First-principles data

isolated neutral Fe–Xe atom pair, lowest electronic state found, head-on collision, by centre-of-mass energy / scalar-relativistic CCSD(T) (remark: not checked against measurements; less sure, as one determinant describes the pair poorly) / distance of closest approach (at 1 eV): 2.549 Å / distance of closest approach (at 100 eV): 1.117 Å
two-layer MoSSe stack with atomic planes S, Mo, Se, Se, Mo, S from bottom to top, under interlayer sliding from AbA BcB into AbA CaC stacking, at -4% biaxial strain, sites lettered from the bottom, anions in capitals / r²SCAN+rVV10 (remark: this method missed its lab check) / width of a shear domain wall (Frenkel-Kontorova model): 5.18 nm
solid Al2(hmds)2(Me)2(NH2)2, molecular crystal, space group P21/c, 2 formula units per primitive cell, hypothetical packing copied from the Ga analogue / rev-vdW-DF2 / density: 1.107 g/cm³ / lattice constant along the unique axis: 16.200 Å / lowest optical phonon wavenumber at Γ: 31 cm-1
reaction Co(acac)2* → Co(CH3C(O)CHC(CH2)O)(acac)* + H* on Si-terminated CoSi2(111) precovered with 5.4 Cl per nm², 1.49 nm² cell, acac: acetylacetonate / r²SCAN+rVV10//rev-vdW-DF2 (remark: the same calculation in rev-vdW-DF2 missed its lab check on clean surfaces' barriers; may be bound too weakly, as this method favours another spin) / activation barrier from the adsorbed reactant: 0.52 eV / energy of the transition state relative to the gas-phase reactant: -1.33 eV